DFT results

r2SCAN meta-GGA gives Zn3IrNi12 (P4/mmm, no. 123) a total DOS at the Fermi energy calculated with SOC of 0.77 per eV per atom and an atomization energy per atom with SOC of 4.18 eV/atom.

r²SCAN+rVV10 gives BiAlSr (Pnma, no. 62) a total DOS at the Fermi energy calculated with SOC of 0.16 per eV per atom.

r2SCAN meta-GGA gives Al2PtPd5 (Pbam, no. 55) a total DOS at the Fermi energy calculated with SOC of 0.71 per eV per atom.

r2SCAN meta-GGA predicts that GaAu8Cu6 (R-3, no. 148) has a total DOS at the Fermi energy calculated with SOC of 0.29 per eV per atom.

r2SCAN meta-GGA predicts that Sn3NiV12 (Pmmm, no. 47) has a total DOS at the Fermi energy calculated with SOC of 0.91 per eV per atom.

r2SCAN meta-GGA predicts that Sn3Ir4La2Ge (P-4m2, no. 115) has a total DOS at the Fermi energy calculated with SOC of 0.55 per eV per atom.

r2SCAN meta-GGA gives Au5Cu4Pt4 (I4/m, no. 87) a total DOS at the Fermi energy calculated with SOC of 0.39 per eV per atom.

r2SCAN meta-GGA gives Pt2V3Ti3 (R32, no. 155) a total DOS at the Fermi energy calculated with SOC of 0.69 per eV per atom and an atomization energy per atom with SOC of 5.38 eV/atom.

r2SCAN meta-GGA gives AgIrB (Fdd2, no. 43) a total DOS at the Fermi energy calculated with SOC of 0.16 per eV per atom.

r2SCAN meta-GGA gives antiperovskite TlSc3C a total DOS at the Fermi energy calculated with SOC of 0.07 per eV per atom.

r2SCAN meta-GGA gives SnMn2MoN (P4/mmm, no. 123) a total DOS at the Fermi energy calculated with SOC of 0.54 per eV per atom.

r2SCAN meta-GGA gives Ga12Pt7La2 (P-6, no. 174) a total DOS at the Fermi energy calculated with SOC of 0.24 per eV per atom.